Calculated properties

crystal	system	method	remark	segregation energy from the film's middle (negative if favorable) [eV per Sm]
a free-standing (100) film of 6 cation layers cut from polar orthorhombic (Pca21) Hf0.5Zr0.5O2	polar axis c, Hf and Zr in alternate planes, 1×2 cell, bare, doped with 2 Sm for Hf and 1 O vacancy per 51 Å² cell, dopants in the outermost cation layer at the face with the lower vacuum level before doping	r2SCAN+rVV10	this method missed its lab check; the doped film is only metastable; the doped film is only metastable with the dopants in the middle; includes a rearrangement of a face with the dopants in the middle	-0.782